Calculated properties

Bi1 S1 Sb3 Se5 [Pm, no. 6] by rev-vdW-DF2 => mean nearest-neighbour (NN) distance of selenium for a coordination number of 3 2.900 angstrom, mean nearest-neighbour (NN) distance of sulfur for a coordination number of 3 2.701 angstrom